Calculations on CoBr2 (2L) with r²SCAN+rVV10 yield a work of separation of 0.214 J/m², a shear stiffness of 10.3 GPa/nm and a gap between the layers' outermost nuclei of 3.25 Å.
Calculations on Co2FeAl(100) deposited on Sr3Sn2O7(100) with r²SCAN+rVV10 yield a shortest distance across of 2.01 Å and an interface dipole of 2.84 eV.
With r²SCAN+rVV10 with HSE06 band edges, we obtain for the CoAl(110)/ScF3(110) contact (remark: this method failed a lab check: a barrier's change between two metals on one substrate) an electron barrier of 2.49 eV and a hole barrier of 6.31 eV.
Calculations on the TaIr3(110)/BeTe(110) contact with r²SCAN+rVV10 with HSE06 band edges (remark: this method failed a lab check: a barrier's change between two metals on one substrate) yield an electron barrier of 0.827 eV and a hole barrier of 1.56 eV.
Calculations on R-3m YOF(0001) on I4/mmm Sr2TiO4(001) with r²SCAN+rVV10 yield a work of separation of 0.433 J/m², a shortest distance across of 2.58 Å and an interface dipole of 0.288 eV.
With HSE06 + SOC, we obtain for the MgS1−xTex (x = 0.9375)–ZnxMg1−xTe (x = 0.25) heterointerface, pseudomorphic on CdTe(001) an electron barrier from the first layer into the second of -0.102 eV, a hole barrier from the first layer into the second of -0.240 eV, a computed first layer's gap of 2.81 eV and a computed second layer's gap of 2.47 eV.
Calculations on Pmc21 InGaN2(100) [wurtzite (11-20)] on Pmc21 AlGaN2(010) [wurtzite (10-10)], fit 2 with r²SCAN+rVV10 with HSE06 band edges yield a valence offset (film less substrate) of 1.15 eV and a conduction offset (film less substrate) of -1.64 eV.
With HSE06 + SOC, we obtain for the InxGa1−xSb (x = 0.625)–InxAl1−xSb (x = 0.25) heterointerface, pseudomorphic on In0.25Al0.75Sb(001) an electron barrier from the first layer into the second of 0.835 eV, a hole barrier from the first layer into the second of 0.406 eV, a computed first layer's gap of 0.177 eV and a computed second layer's gap of 1.42 eV.
Calculations on Nb2B3(010) deposited on AlN(11-20), lattice match 2 with r²SCAN+rVV10 (remark: this method failed a lab check: work of separation) yield a work of separation of 2.57 J/m².
Calculations on Pt(100) deposited on BeTe(100), lattice match 2 with r²SCAN+rVV10 yield a shortest distance across of 2.34 Å and an interface dipole of -0.437 eV.
With r²SCAN+rVV10 with HSE06 band edges, we obtain for the MoB(001)/TaRuSb(100) contact (remark: this method failed a lab check: a barrier's change between two metals on one substrate) an electron barrier of 0.681 eV and a hole barrier of 0.566 eV.
With a dielectric-dependent hybrid + SOC, we obtain for the SrTiO3–LaGaO3 heterointerface, pseudomorphic on LaGaO3(001) (remark: this method failed a lab check: barrier for electrons) an electron barrier from the first layer into the second of 2.02 eV.
Calculations on TmTl(100) deposited on MnSe(100) with r²SCAN+rVV10 yield a shortest distance across of 2.85 Å and an interface dipole of -0.0319 eV.
Calculations on the PdCoO2(01-12)/Ga7Te10(01-12) contact with r²SCAN+rVV10 with HSE06 band edges (remark: this method failed a lab check: a barrier's change between two metals on one substrate) yield an electron barrier of 0.711 eV and a hole barrier of 0.777 eV.
With r²SCAN+rVV10, we obtain for Sr2TiO4(001) deposited on Na3AgO2(001) a work of separation of 0.972 J/m², a shortest distance across of 2.14 Å and an interface dipole of 1.56 eV.
Calculations on zinc-blende BN(110) covered by AlInAs2(100) [zincblende (110)] with r²SCAN+rVV10 with HSE06 band edges yield a valence offset (film less substrate) of 2.73 eV and a conduction offset (film less substrate) of -1.66 eV.
Calculations on ZnSnSb2(110) covered by zinc-blende BN(110) with r²SCAN+rVV10 with HSE06 band edges yield a valence offset (film less substrate) of -2.88 eV and a conduction offset (film less substrate) of 2.55 eV.
Calculations on Fm-3m SrSe(100) on P4mm PbTiO3(100) with r²SCAN+rVV10 yield a work of separation of 0.705 J/m², a shortest distance across of 2.61 Å and an interface dipole of 0.00120 eV.
Calculations on HfS2(0001) deposited on Mg2Sn(111) with r²SCAN+rVV10 yield a work of separation of 0.627 J/m², a shortest distance across of 2.57 Å and an interface dipole of 1.83 eV.
With r2SCAN meta-GGA, we obtain for RbC8 (Fddd) a density of 2.51 g/cm³, an energy above competing phases of -23 meV/atom, a cohesive energy of 6.91 eV/atom and a states at Fermi level of 0.20 per eV per atom.
Calculations on the Ru2Si/Si(100) interface with r2SCAN meta-GGA yield an interface energy of 0.0405 J/m².
With r²SCAN+rVV10 with HSE06 band edges, we obtain for MgCl2(0001) covered by hexagonal CdS(11-20) a valence offset (film less substrate) of 2.37 eV and a conduction offset (film less substrate) of -2.44 eV.
Calculations on P63/mmc Ru(0001) on P63mc BeO(11-20), fit 4 with r²SCAN+rVV10 (remark: this method failed a lab check: work of separation) yield a work of separation of 0.925 J/m².
Calculations on the Cr3Si/ZnS(001) interface with r2SCAN meta-GGA yield an interface energy of 1.86 J/m².